Calculated properties

CdZn5Se3S3 (Pmc2_1) / a photodiode's simulation (drift-diffusion, with HSE06's gap and AMSET on r²SCAN's bands) / saturation current density J_sat 5551.8 A/cm² / quantum efficiency at a wavelength of 405 nm 94 %
BiIn7Sb2Te6 (P1) / a photodiode's simulation (drift-diffusion, with HSE06's gap and carriers and r²SCAN's spectrum) / saturation current density J_sat 17310.7 A/cm² / quantum efficiency at a wavelength of 850 nm 96 %